Computed values

r2SCAN+rVV10 run on H-Si(100) surface (2×1, 1 H on each dimer atom), etch step (*Si)2(*SiH)SiH + HCl(g) → (*Si)2SiHCl + *SiH2 (HCl breaking the Si-Si dimer bond; biaxially strained by -2%), 1.14 nm² cell (remark: not checked against measurements) finished: adsorption energy before reaction (negative if bound) = -0.15 eV, reaction energy (from the separated reactants to the product) = -0.89 eV
HSE06-D3(BJ)//r2SCAN+rVV10 run on a-SiO2 with 4.1 surface OH sites per nm², etch step (*O)Si(OH)3 + HCOOH(g) → *OH + Si(OCHO)(OH)3(g) (HCOOH breaking the last Si-O back bond; once the site has reacted with 2 H2O), at the Si that starts bonded to O at 1.61, O at 1.61, O at 1.63 and O at 1.65 Å, whose 1.63 Å bond breaks, 1.45 nm² cell (remark: not checked against measurements; one patch of a glass that a learned potential made; one site of one small amorphous model; the surface is metastable, as it has a lower form) finished: adsorption energy before reaction (negative if bound) = -0.94 eV, reaction energy (from the separated reactants to the separated products) = 0.84 eV, reaction energy (from the separated reactants to the adsorbed products, before desorption) = -0.42 eV, desorption energy of the gaseous product = 1.26 eV